Computed values

r2SCAN meta-GGA predicts that yttrium on the silicon site (Y_{Si}) in β-Si3N4 (spin magnetic moments of 1 and 0 μB in charge states -2 and -3, respectively, metastable in charge state -2) (remark: one charge is never the lowest (negative U)) has a mass-weighted atomic displacement between the relaxed -2 and -3 charge states of 3.87 amu^½ Å and a max. atomic displacement, -2/-3 of 0.54 Å.
DD-r2SCAN predicts that Sc on Hf's site in monoclinic HfO2 [P21/c] (net spin 1 μB at charge 0 and 0 μB at charge -1) (remark: the same atoms are lower as another defect) has a mass-weighted atomic displacement between the relaxed 0 and -1 charge states of 3.10 amu^½ Å and a max. atomic displacement, 0/-1 of 0.16 Å.